Computed values

Calculations on the (010) surface of GaAlN2 (Pmc21) (10.9 Å film) with DFT-PBE (remark: doubtful: it includes the strain energy of another functional's geometry) yield a surface energy γ of 1.67 J/m^2.
Calculations on the (11-20) face of L11 PtCu (thickness t = 9.6 Å) with AM05 (remark: doubtful: it includes the strain energy of another functional's geometry) yield a surface energy γ of 2.17 J/m^2.
Calculations on the (100) face of GaSb (I-4m2, tetragonal) (thickness t = 16.4 Å) with PET-MAD-S 1.6 (machine-learned potential) yield a surface energy γ of 0.42 J/m^2.
Calculations on the (010) face of HfZr$_2$CN$_2$ (Imm2, orthorhombic) (thickness t = 4.6 Å) with DFT-PBE yield a surface energy γ of 1.59 J/m^2.